DFT results

Lu6AlGaO12 (R-3, rhombohedral) | GGA-PBE (remark: doubtful: it includes the strain energy of another functional's geometry) | Lu3AlO6–Lu3GaO6 mixing energy (R-3 endmembers as reference) -4.740 meV/atom